Calculated properties

formula	symmetry	system	observed	functional	result
YCuSnS3	Ama2	-	-	r2SCAN meta-GGA	stiffness matrix element C11 99.2 GPa; stiffness matrix element C12 28.3 GPa; stiffness matrix element C13 14.2 GPa; stiffness matrix element C22 67.3 GPa; stiffness matrix element C23 27.7 GPa; stiffness matrix element C33 85.2 GPa
Ga₂PtIrSr	P4/nmm	-	-	r2SCAN meta-GGA	density of states at the Fermi level with spin-orbit coupling 0.39 per eV per atom
RuNi₁₅Fe₄	P4/mmm	Mössbauer hyperfine parameters of 99Ru	-	r2SCAN meta-GGA	Ru isomer shift relative to Ru metal -0.05 mm/s; Ru Mössbauer quadrupole coupling constant e²qQ 0.04 mm/s; main component V_zz of the EFG tensor at Ru 0.47 ×10²¹ V/m²; Ru quadrupolar asymmetry parameter η_Q 0.00
Ga₅Ir₂Sr₅	C2/m	-	-	r2SCAN meta-GGA	colour parameter L* 76; a* value 1; CIELAB b* 3; chroma C* 3
Mg₄La₃Ge₄	Immm	-	-	r2SCAN meta-GGA	electron occupation of the 4p subshell per germanium atom 3.6; normalized first moment of the occupied Ge 4p projected density of states about E_F -2.38 eV
HfY₃Na₃Se₈	R3̄m	-	-	r2SCAN+rVV10	electron occupation of the 4d subshell per yttrium atom 1.8; electron occupation of the 5d subshell per hafnium atom 2.5; electron occupation of the 4p subshell per selenium atom 4.8; normalized first moment of the occupied Se 4p projected density of states about the VBM -1.83 eV
Al₂Zn₃Ag₆	R3̄m	-	-	r2SCAN meta-GGA	Bader volume averaged over Ag sites 18.0 Å3; Bader volume averaged over Zn sites 14.4 Å3; Bader volume averaged over Al sites 12.9 Å3
2H-aluminum monophosphide	-	-	AlP (F-43m): bulk modulus = 95 GPa	r2SCAN meta-GGA	bulk modulus B 90 GPa